[LAK on r2SCAN geometries] amorphous-phase InGaZnO4, O atom (bonded to 2 In and 1 Ga; 2.71 Å from the defect) at an O vacancy holding two H (charge 0; as two H on metals; the missing O was bonded to 2 Ga and 1 Zn; nearest metals Ga at 1.7 Å, Ga at 1.9 Å, Zn at 2.0 Å, Zn at 3.8 Å and In at 3.9 Å) (remark: such values missed their lab check; a learned potential made the glass): quadrupole coupling C_Q of ¹⁷O = 3.79 MHz
[LAK on r2SCAN geometries] amorphous Ga-Zn-O with Ga:Zn = 1:1, O atom (bonded to 2 Ga and 1 Zn; 2.75 Å from the defect) at an O vacancy holding one H (charge +1; as H on metal; the missing O was bonded to 2 Ga and 2 Zn; nearest metals Ga at 1.8 Å, Zn at 2.0 Å, Ga at 2.5 Å, Zn at 2.7 Å and Zn at 2.9 Å) (remark: such values missed their lab check; a learned potential made the glass): quadrupole coupling C_Q of ¹⁷O = -3.63 MHz
[r²SCAN] amorphous Ga-Zn oxide (Ga:Zn = 5:1), O atom (bonded to 3 Ga; 3.72 Å from the defect) at interstitial H (charge -1; as a hydroxyl; nearest metals Ga at 2.4 Å, Ga at 2.6 Å, Ga at 2.6 Å, Ga at 2.8 Å and Zn at 2.8 Å) (remark: such values missed their lab check; a learned potential made the glass; it may ionize in a larger cell; metals trap two of the electrons, and in HSE06 such forms are almost never as stable as charge +1; includes a lasting rearrangement of the glass; the sign means little, as η is near 1): quadrupole coupling C_Q of ¹⁷O = 4.42 MHz, field-gradient asymmetry η = 0.91
[LAK on r2SCAN geometries] amorphous In-Ga-Zn-O (In:Ga:Zn = 10:1:1), O atom (bonded to 3 In and 1 Zn at 1.99 to 2.24 Å), undefected host, quenched structure no. 4 (remark: such values missed their lab check; a learned potential made the glass): quadrupole coupling C_Q of ¹⁷O = 1.67 MHz
[r²SCAN] amorphous In-Ga-Zn oxide (In:Ga:Zn = 3:1:1), O atom (bonded to 3 In and 1 Ga at 2.13 to 2.27 Å), defect-free, quenched sample 2 (remark: such values missed their lab check; a learned potential made the glass): quadrupole coupling C_Q of ¹⁷O = 1.97 MHz, field-gradient asymmetry η = 0.22
[r²SCAN] amorphous-phase In2O3, O atom (bonded to 4 In at 2.10 to 2.21 Å) (the lower in coupling of 2 such), undefected host, quenched structure no. 4 (remark: such values missed their lab check; a learned potential made the glass): quadrupole coupling C_Q of ¹⁷O = -1.94 MHz, field-gradient asymmetry η = 0.84
[r2SCAN with semicore states] amorphous In-Zn-O with In:Zn = 1:2, O atom (bonded to 1 In and 3 Zn at 1.93 to 2.16 Å), undefected host, quenched structure no. 1 (remark: such values missed their lab check; a learned potential made the glass): quadrupole coupling C_Q of ¹⁷O = -2.31 MHz
[r²SCAN] amorphous In-Zn-O with In:Zn = 1:1, O atom (bonded to 1 In and 3 Zn; 3.26 Å from the defect) at interstitial H (charge +1; as a hydroxyl; nearest metals Zn at 2.4 Å, In at 2.5 Å, Zn at 2.6 Å, In at 2.7 Å and Zn at 2.7 Å) (remark: such values missed their lab check; a learned potential made the glass; includes a lasting rearrangement of the glass): quadrupole coupling C_Q of ¹⁷O = 1.91 MHz, field-gradient asymmetry η = 0.79
[r²SCAN] amorphous In-Ga-Zn-O (In:Ga:Zn = 1:2:1), O atom (bonded to 1 In, 1 Ga and 2 Zn; 3.28 Å from the defect) at interstitial H (charge -1; as H on metal; nearest metals Ga at 1.6 Å, Zn at 2.1 Å, Ga at 2.7 Å, Ga at 3.1 Å and Ga at 3.2 Å) (remark: such values missed their lab check; a learned potential made the glass; usually not the lowest form at this charge; includes a lasting rearrangement of the glass; the sign means little, as η is near 1): quadrupole coupling C_Q of ¹⁷O = -3.62 MHz, field-gradient asymmetry η = 0.92
[LAK on r2SCAN geometries] amorphous In-Ga-Zn-O (In:Ga:Zn = 3:1:2), O atom (bonded to 2 In and 2 Zn; 3.67 Å from the defect) at an O vacancy (charge 0; the missing O was bonded to 2 In and 2 Zn; nearest metals Zn at 1.7 Å, In at 2.0 Å, Zn at 2.3 Å, In at 2.5 Å and In at 3.2 Å) (remark: such values missed their lab check; a learned potential made the glass; it may ionize in a larger cell): quadrupole coupling C_Q of ¹⁷O = 2.84 MHz
[HSE06 on r2SCAN geometries] amorphous In-Ga-Zn oxide (In:Ga:Zn = 1:1:4), O atom (bonded to 2 In and 2 Zn; 3.60 Å from the defect) at an O vacancy (charge +2; the missing O was bonded to 1 In and 3 Zn; nearest metals Zn at 1.9 Å, Zn at 2.1 Å, In at 2.2 Å, Zn at 2.5 Å and Zn at 3.6 Å) (remark: such values missed their lab check; a learned potential made the glass; the sign means little, as η is near 1): quadrupole coupling C_Q of ¹⁷O = 1.97 MHz
[LAK on r2SCAN geometries] amorphous In-Ga-Zn-O (In:Ga:Zn = 1:3:2), O atom (bonded to 1 In, 1 Ga and 2 Zn; 3.03 Å from the defect) at an O vacancy holding one H (charge -1; as H on metal; the missing O was bonded to 2 In and 1 Ga; nearest metals In at 1.4 Å, In at 1.8 Å, Ga at 2.3 Å, Zn at 3.4 Å and Zn at 3.4 Å) (remark: such values missed their lab check; a learned potential made the glass; metals trap two of the electrons, and in HSE06 such forms are almost never as stable as charge +1): quadrupole coupling C_Q of ¹⁷O = -3.29 MHz
[LAK on r2SCAN geometries] amorphous Ga-Zn-O with Ga:Zn = 1:5, O atom (bonded to 3 Zn; 2.60 Å from the defect) at interstitial H (charge -1; as H on metal; nearest metals Zn at 1.6 Å, Zn at 1.8 Å, Zn at 2.6 Å, Ga at 2.9 Å and Zn at 3.2 Å) (remark: such values missed their lab check; a learned potential made the glass; usually not the lowest form at this charge): quadrupole coupling C_Q of ¹⁷O = 3.97 MHz
[LAK on r2SCAN geometries] amorphous In-Ga-Zn oxide (In:Ga:Zn = 4:1:1), O atom (bonded to 3 In; to 3 In and 1 Zn without the defect; 2.68 Å from the defect) at an O vacancy holding two H (charge 0; as two H on metals; the missing O was bonded to 3 In and 1 Zn; nearest metals In at 2.1 Å, In at 2.1 Å, In at 2.1 Å, In at 3.3 Å and In at 3.8 Å) (remark: such values missed their lab check; a learned potential made the glass; includes a lasting rearrangement of the glass): quadrupole coupling C_Q of ¹⁷O = 5.25 MHz
[HSE06 on r2SCAN geometries] amorphous Ga-Zn-O with Ga:Zn = 1:2, O atom (bonded to 4 Zn at 1.94 to 2.00 Å) (the lower in coupling of 2 such), undefected host, quenched structure no. 2 (remark: such values missed their lab check; a learned potential made the glass): quadrupole coupling C_Q of ¹⁷O = -2.27 MHz
[r2SCAN with semicore states] amorphous In-Ga-Zn oxide (In:Ga:Zn = 2:2:1), O atom (bonded to 1 In, 1 Ga and 2 Zn at 1.88 to 2.25 Å), defect-free, quenched sample 2 (remark: such values missed their lab check; a learned potential made the glass): quadrupole coupling C_Q of ¹⁷O = -1.93 MHz
[r2SCAN with semicore states] amorphous In-Zn oxide (In:Zn = 1:3), O atom (bonded to 4 Zn at 1.94 to 2.22 Å), defect-free, quenched sample 2 (remark: such values missed their lab check; a learned potential made the glass): quadrupole coupling C_Q of ¹⁷O = 3.00 MHz
[HSE06 on r2SCAN geometries] amorphous In-Ga-O with In:Ga = 1:5, O atom (bonded to 2 In and 1 Ga; 3.40 Å from the defect) at an O vacancy holding one H (charge -1; as H on metal; the missing O was bonded to 1 In and 3 Ga; nearest metals Ga at 1.5 Å, Ga at 2.1 Å, Ga at 2.1 Å, In at 2.3 Å and In at 3.5 Å) (remark: such values missed their lab check; a learned potential made the glass; metals trap two of the electrons, and in HSE06 such forms are almost never as stable as charge +1): quadrupole coupling C_Q of ¹⁷O = 5.60 MHz
[r²SCAN] amorphous In-Ga oxide (In:Ga = 1:1), O atom (bonded to 3 In; 3.97 Å from the defect) at interstitial H (charge +1; as a hydroxyl; nearest metals In at 2.7 Å, In at 2.7 Å, In at 2.7 Å, Ga at 3.0 Å and In at 3.3 Å) (remark: such values missed their lab check; a learned potential made the glass): quadrupole coupling C_Q of ¹⁷O = 4.70 MHz, field-gradient asymmetry η = 0.79
[HSE06 on r2SCAN geometries] amorphous In-Ga-Zn oxide (In:Ga:Zn = 1:3:6), O atom (bonded to 4 Zn at 1.94 to 2.02 Å), defect-free, quenched sample 4 (remark: such values missed their lab check; a learned potential made the glass): quadrupole coupling C_Q of ¹⁷O = -2.23 MHz
[HSE06 on r2SCAN geometries] amorphous In-Ga-Zn-O (In:Ga:Zn = 1:4:1), O atom (bonded to 1 In and 3 Ga; to 1 In and 2 Ga without the defect; 3.33 Å from the defect) at an O vacancy holding one H (charge -1; as H on metal; the missing O was bonded to 1 In and 2 Ga; nearest metals Ga at 1.7 Å, In at 1.8 Å, Ga at 2.3 Å, Ga at 3.2 Å and Ga at 3.3 Å) (remark: such values missed their lab check; a learned potential made the glass; metals trap two of the electrons, and in HSE06 such forms are almost never as stable as charge +1): quadrupole coupling C_Q of ¹⁷O = 2.88 MHz
[LAK on r2SCAN geometries] amorphous In-Ga-Zn oxide (In:Ga:Zn = 4:2:3), O atom (bonded to 2 In and 1 Ga; 2.82 Å from the defect) at an O vacancy holding one H (charge +1; as H on metal; the missing O was bonded to 3 In; nearest metals In at 2.0 Å, In at 2.5 Å, Zn at 2.8 Å, In at 2.9 Å and In at 3.3 Å) (remark: such values missed their lab check; a learned potential made the glass): quadrupole coupling C_Q of ¹⁷O = 4.41 MHz
[LAK on r2SCAN geometries] amorphous In-Ga-Zn-O (In:Ga:Zn = 2:1:3), O atom (bonded to 1 In, 1 Ga and 2 Zn; 3.33 Å from the defect) at an O vacancy holding one H (charge +1; as H on metal; the missing O was bonded to 2 In and 1 Zn; nearest metals Zn at 1.8 Å, In at 2.0 Å, In at 2.3 Å, In at 3.3 Å and Zn at 3.5 Å) (remark: such values missed their lab check; a learned potential made the glass): quadrupole coupling C_Q of ¹⁷O = -1.33 MHz
[HSE06 on r2SCAN geometries] amorphous-phase Ga2O3, O atom (bonded to 4 Ga; 3.18 Å from the defect) at an O vacancy (charge +2; the missing O was bonded to 2 Ga; nearest metals Ga at 2.4 Å, Ga at 2.7 Å, Ga at 3.0 Å, Ga at 3.3 Å and Ga at 3.5 Å) (remark: such values missed their lab check; a learned potential made the glass): quadrupole coupling C_Q of ¹⁷O = -3.49 MHz
[LAK on r2SCAN geometries] amorphous In-Zn oxide (In:Zn = 1:5), O atom (bonded to 1 In and 3 Zn; 2.86 Å from the defect) at an O vacancy (charge 0; the missing O was bonded to 4 Zn; nearest metals Zn at 1.5 Å, Zn at 1.8 Å, Zn at 2.0 Å, Zn at 2.4 Å and Zn at 3.2 Å) (remark: such values missed their lab check; a learned potential made the glass): quadrupole coupling C_Q of ¹⁷O = -1.45 MHz
[LAK on r2SCAN geometries] amorphous In-Ga-Zn-O (In:Ga:Zn = 2:1:1), O atom (bonded to 3 In and 1 Zn; 3.46 Å from the defect) at an O vacancy (charge 0; the missing O was bonded to 1 In and 2 Ga; nearest metals In at 1.5 Å, Ga at 1.7 Å, Ga at 2.8 Å, Zn at 3.2 Å and Zn at 3.3 Å) (remark: such values missed their lab check; a learned potential made the glass): quadrupole coupling C_Q of ¹⁷O = 1.09 MHz
[r²SCAN] amorphous In-Ga-Zn oxide (In:Ga:Zn = 2:3:1), O atom (bonded to 3 Ga at 1.89 to 1.92 Å), defect-free, quenched sample 1 (remark: such values missed their lab check; a learned potential made the glass): quadrupole coupling C_Q of ¹⁷O = 5.88 MHz, field-gradient asymmetry η = 0.50
[r²SCAN] amorphous In-Ga-Zn-O (In:Ga:Zn = 5:1:3), O atom (bonded to 3 In and 1 Zn; 3.53 Å from the defect) at an O vacancy holding two H (charge +2; as one H on metal and a hydroxyl; the missing O was bonded to 2 In and 1 Zn; nearest metals In at 2.0 Å, In at 2.1 Å, Zn at 2.3 Å, In at 3.2 Å and Zn at 3.3 Å) (remark: such values missed their lab check; a learned potential made the glass): quadrupole coupling C_Q of ¹⁷O = -0.83 MHz, field-gradient asymmetry η = 0.54
[LAK on r2SCAN geometries] amorphous In-Zn-O with In:Zn = 2:1, O atom (bonded to 2 In and 1 Zn; 2.90 Å from the defect) at interstitial H (charge -1; as H on metal; nearest metals Zn at 1.6 Å, In at 2.1 Å, In at 3.1 Å, In at 3.6 Å and Zn at 3.6 Å) (remark: such values missed their lab check; a learned potential made the glass; usually not the lowest form at this charge): quadrupole coupling C_Q of ¹⁷O = 4.95 MHz